α-AlCe<sub>3</sub>
functional: vdW-DF3-opt2
magnetic moment per atom: 0.41 Bohr magnetons per atom

Fe<sub>2</sub>SnV (Fm-3m)
functional: rev-vdW-DF2
remark: in its own antiferromagnetic order
magnetic moment per atom: 0.00 Bohr magnetons per atom

VOCl (Pmmn)
functional: r2SCAN0
remark: in its own antiferromagnetic order
magnetic moment per atom: 0.00 Bohr magnetons per atom

As<sub>2</sub>Fe<sub>2</sub>Sr (I4/mmm)
functional: rVV10
remark: in its own antiferromagnetic order
magnetic moment per atom: 0.00 Bohr magnetons per atom

chalcopyrite CuFeS<sub>2</sub>
functional: LAK
remark: in its own antiferromagnetic order
magnetic moment per atom: 0.00 Bohr magnetons per atom

spinel LiTi2O4 (Fd-3m)
functional: RPBE
magnetic moment per atom: 0.00 Bohr magnetons per atom

Fe<sub>2</sub>MgO<sub>4</sub> (Imma)
functional: r2SCAN+rVV10
magnetic moment per atom: 0.00 Bohr magnetons per atom
experiment: Fe2MgO4 (spinel, Fd-3m): saturation moment per atom 0.157 μB (0 K)

B<sub>2</sub>Co<sub>3</sub>Lu (P6/mmm)
functional: HSE06+D3
magnetic moment per atom: 0.17 Bohr magnetons per atom

rock salt CrN
functional: r2SCAN+D4
remark: in its own antiferromagnetic order
magnetic moment per atom: 0.00 Bohr magnetons per atom

delafossite CrO<sub>2</sub>Pd
functional: vdW-DF-cx
remark: in its own antiferromagnetic order
magnetic moment per atom: 0.00 Bohr magnetons per atom

spinel CdCr<sub>2</sub>Se<sub>4</sub> (Fd-3m)
functional: revTPSS
magnetic moment per atom: 0.86 Bohr magnetons per atom
experiment: saturation moment per atom 0.771 μB (spinel, 4 K)

Ba2CuTeO6 (C2/m)
functional: rVV10
remark: in its own antiferromagnetic order
magnetic moment per atom: 0.00 Bohr magnetons per atom

berthierite (FeS<sub>4</sub>Sb<sub>2</sub>)
functional: DFT-PBEsol
magnetic moment per atom: 0.00 Bohr magnetons per atom

GaY (Cmcm)
functional: SCAN
magnetic moment per atom: 0.12 Bohr magnetons per atom

Cu12Sb4S13 (I-43m)
functional: optB86b-vdW
magnetic moment per atom: 0.00 Bohr magnetons per atom

FeSO4 (Pnma)
functional: DFT-HSE06
remark: in its own antiferromagnetic order
magnetic moment per atom: 0.00 Bohr magnetons per atom

Th3P4-type La<sub>3</sub>Se<sub>4</sub>
functional: vdW-DF2
magnetic moment per atom: 0.00 Bohr magnetons per atom

Co2MnSn (Fm-3m)
functional: DFT-r2SCAN
magnetic moment per atom: 1.30 Bohr magnetons per atom
experiment: saturation moment per atom 1.27 μB

B<sub>2</sub>CNi<sub>2</sub>Y (I4/mmm)
functional: optB86b-vdW
magnetic moment per atom: 0.00 Bohr magnetons per atom

rutile CrO2 (P42/mnm)
functional: optB88-vdW
magnetic moment per atom: 0.67 Bohr magnetons per atom
experiment: saturation moment per atom 0.677 μB (0 K)

rock salt NTi (Fm-3m)
functional: optB86b-vdW
magnetic moment per atom: 0.00 Bohr magnetons per atom

FeGeH<sub>6</sub>O<sub>6</sub> (P1)
functional: r2SCAN0
magnetic moment per atom: 0.14 Bohr magnetons per atom

orthorhombic La<sub>4</sub>Ni<sub>3</sub>O<sub>10</sub> (Cmce)
functional: r2SCAN+D3
magnetic moment per atom: 0.24 Bohr magnetons per atom

C15 Rh<sub>2</sub>Sm
functional: r2SCAN0
remark: 4f moments left out
magnetic moment per atom: 0.00 Bohr magnetons per atom
experiment: saturation moment per atom 0.177 μB (cubic Laves)